DFT results

According to HSE06, Bi substituting for Te in YAsTe (Pnma) (1 in 8) has a computed energy gap between occupied and unoccupied states of 0.000 eV.